First-principles data

[ωB97M-V/SMD//B3LYP-D4] the aqueous cleavage of the Si-Si bond of Si(SiH3)(NH2)(OH)-SiH3 (a cluster model of silicon with nitrogen) by OH⁻, 3 further explicit waters, etchant at 1 mol/L, associative path (remark: this method missed its lab check): electronic energy of the reactant complex relative to the isolated reactants = -76.5 kJ/mol, electronic energy of the first transition state (Si-O bond formation) relative to the separated reactants = -34.4 kJ/mol, ΔE_elec of the first intermediate (adduct) vs. separated reactants = -72.9 kJ/mol, electronic energy at the second saddle point (breaking Si···Si bond) with the separated reactants taken as zero = -64.2 kJ/mol, electronic energy of the post-cleavage intermediate Int2 (new ligand on the central atom) relative to the separated-reactant asymptote = -83.7 kJ/mol, ΔEel of the H-transfer transition state TS3 vs. separated reactants = -67.4 kJ/mol
[r²SCAN molecular dynamics] bare Pt(111), one impact of a neutral 14.3 eV Xe atom, incident at 45° from the normal, on a line that passes 1.63 Å from Pt at the top and 1.95 Å from Pt at the top, slab at 0 K, at the moment of the greatest force on the projectile (remark: one trajectory, not a mean): force acting on the projectile = 14.7 eV/Å, d(projectile–nearest Pt) = 2.14 Å, depth of the impinging particle referenced to the topmost atom of the host (positive downwards) = -1.57 Å, projectile's kinetic energy = 8.12 eV
[LAK with a full core hole on r²SCAN geometries] amorphous In-Ga-Zn-O (In:Ga:Zn = 4:1:1), O atom (of those within 4 Å) whose 1s level changes most at an O vacancy (charge 0) (remark: such values missed their lab check; a learned potential made the glass; some sites may ionize in a larger cell; some sites aren't minima in HSE06; some sites include a lasting rearrangement of the glass): O K-edge onset (σ = 0.25 Mb, 1 eV broadening, calibrated to expt. ZnO peak, avg. of 12 sites) = 531.48 eV, photon energy at which the O K-edge absorption cross-section rises to 0.25 Mb (lowest of 12 sites, 1 eV broadening, calibrated on the experimental ZnO peak) = 530.55 eV, 12-site maximum of the O K-shell photoabsorption threshold Eth (0.25 Mb crossing, 1 eV smearing, calibrated to the experimental ZnO peak position) = 532.25 eV, standard deviation (1σ) of the O K-edge absorption onset over 12 sites = 0.52 eV, intensity-weighted mean energy of O K-edge absorption in the 528–548 eV range, averaged over 12 sites, with spectra broadened by 1 eV and calibrated to the measured peak of ZnO = 538.36 eV, center of gravity of the O K-edge absorption spectrum between 528 and 548 eV (broadened by 1 eV, calibrated against the measured peak of ZnO, lowest of 12 sites) = 538.07 eV
[scalar-relativistic r²SCAN] an isolated pair of neutral N and Si atoms, lowest electronic state found, spin-unrestricted: number of excess majority-spin electrons at a distance of 0.1 Å = 3, number of excess majority-spin electrons at a distance of 0.125 Å = 1, number of excess majority-spin electrons at a distance of 0.2 Å = 1, number of excess majority-spin electrons at a distance of 0.25 Å = 1, number of excess majority-spin electrons at a distance of 0.3 Å = 1, number of excess majority-spin electrons at a distance of 0.35 Å = 1
[RPBE] a single Mo adatom on Ta(110) with Pt in a quarter of its top layer (remark: not checked against measurements; the added element's arrangement is assumed): ΔE_hop, easy direction = 1.322 eV, Ea (exchange mechanism, adatom with surface atom) = 1.118 eV
[r2SCAN] bulk ZnO (P63mc) in which niobium occupies 6.25% of the zinc positions (impurity density 2.6×10²¹ cm⁻³), periodic charge-neutral doping, pristine r2SCAN lattice constants, SOC not included (remark: not checked against measurements): mag. moment/dopant = 2.03 μ_B, spin magnetic moment at the Nb site = 1.49 μ_B, magnetic moment on the atoms neighboring Nb = 0.10 μ_B
[HSE06 on r²SCAN+rVV10 geometries] Hf0.5Zr0.5O2 (polar orthorhombic Pca2₁) doped with Mn on 3.12% of the cation sublattice and charge-balanced by vacancies on 1.56% of O sites, zero stress, one Zr16Hf15MnO63 special quasirandom structure (SQS) (remark: not checked against measurements): theoretical electronic band gap (counting any defect levels) = 3.62 eV
[HSE06 on r²SCAN geometries] In2O3 in the amorphous state, O atom (bonded to 4 In; 3.30 Å from the defect) at interstitial H (charge -1; as H on metal; nearest metals In at 1.9 Å, In at 2.0 Å, In at 2.8 Å, In at 2.8 Å and In at 3.1 Å) (remark: such values missed their lab check; a learned potential made the glass; usually not the lowest form at this charge; includes a lasting rearrangement of the glass): ¹⁷O C_Q = -1.47 MHz